Computed values

## zirconium aluminum carbide Zr<sub>8</sub>Al<sub>4</sub>C<sub>11</sub> in R-3m, #166
r2SCAN meta-GGA results
formation energy from the elements: -0.8 eV per atom

## lithium aluminum sulfide LiAlS<sub>2</sub> in P-4m2, #115, (001) face
r2SCAN meta-GGA results
valence band maximum below the vacuum level: 4.2 eV

## Cs4Rb2Ti2O7 in P21/c
r2SCAN meta-GGA results
volume per atom: 23 Å³ per atom

## copper vanadium fluoride CuVF<sub>6</sub> in P-1, #2
r2SCAN meta-GGA results
volume per atom: 12 Å³ per atom

## barium nickel fluoride BaNi<sub>2</sub>F<sub>6</sub> in Pnma, #62
r²SCAN+U results
formation energy from the elements: -2.9 eV per atom

## TiW<sub>3</sub> intermetallic in Immm, #71, (112) face
r2SCAN meta-GGA results
E<sub>surf</sub>: 3.1 J/m²

## gadolinium gold oxide GdAu<sub>3</sub>O<sub>6</sub> in P-1, #2
r2SCAN meta-GGA results
ρ<sub>calc</sub>: 10.20 g cm⁻³
signed distance to the hull of all other phases (positive above): 16 meV atom⁻¹
energy of cohesion: 4.23 eV per atom

## Hg<sub>2</sub>PoSe in P2/m, #10
r²SCAN+rVV10 results
ρ<sub>calc</sub>: 9.06 g cm⁻³
signed distance to the hull of all other phases (positive above): 35 meV atom⁻¹
energy of cohesion: 1.77 eV per atom

## sodium zinc tin antimonide NaZnSnSb in P2<sub>1</sub>2<sub>1</sub>2<sub>1</sub>, #19, temperature: 300
r2SCAN meta-GGA results
max. principal κ<sub>L</sub> (300 K, BTE, r2SCAN): 1.38 W m-1 K-1
isotopically pure average lattice thermal conductivity at 300 K (r2SCAN, BTE): 1.17 W m-1 K-1
four-phonon scattering rate of heat-carrying phonons normalized to their total rate at 300 K (Boltzmann equation, r2SCAN functional): 10.1 %
r2SCAN BTE mean free path Λ<sub>50</sub> at 50% thermal conductivity accumulation at 300 K: 31.0 nm
a-axis lattice thermal conductivity at 300 K (r2SCAN, phonon BTE): 1.14 W m-1 K-1
κ<sub>lat</sub>,b (300 K, BTE, r2SCAN): 0.97 W m-1 K-1

## GdFePd<sub>6</sub> intermetallic in Fm-3m, #225, (331) face
r2SCAN meta-GGA results
E<sub>surf</sub>: 1.6 J/m²

## Pt2MoO4 in R-3m, spin-orbit: if heavy
the Boltzmann equation for a metal (r²SCAN, scaled by Ziman's formula, with PBEsol's spin-orbit correction) results
Ziman resistivity ρ<sub>e</sub>-ph at T = 77 K (r²SCAN plus SOC correction, if any): 1.85 uOhm cm

## LaTa3O6 in P63/mcm
HSE06 hybrid DFT results
theoretical E<sub>g</sub>^dir: 2.33 eV
theoretical fundamental gap including spin–orbit effects: 2.13 eV
ρ<sub>calc</sub>: 9.59 g cm⁻³
signed distance to the hull of all other phases (positive above): 18 meV atom⁻¹

## Cu<sub>4</sub>Be<sub>3</sub>Zn intermetallic in P4/mmm, #123
r2SCAN meta-GGA results
v<sub>F</sub> (rms): 11.39 10⁵ m/s
ω<sub>p</sub> (E ∥ a): 9.00 eV
ω<sub>p</sub> (E ∥ b): 9.00 eV
plasma frequency ω<sub>p</sub> along c: 8.57 eV

## rubidium indium phosphide RbInP in C2/m, #12
r²SCAN+rVV10 results
ρ<sub>calc</sub>: 4.19 g cm⁻³
signed distance to the hull of all other phases (positive above): 23 meV atom⁻¹
energy of cohesion: 2.85 eV per atom

## thulium lutetium oxide Tm<sub>3</sub>Lu<sub>5</sub>O<sub>12</sub> in R-3, #148, temperature: 300
r2SCAN meta-GGA results
phonon thermal conductivity along the c axis at 300 K from r2SCAN Boltzmann transport calculations: 13.69 W m-1 K-1

## ZnGaAlHfN<sub>4</sub> in I-4, #82
HSE06 hybrid DFT results
volume per atom: 12 Å³ per atom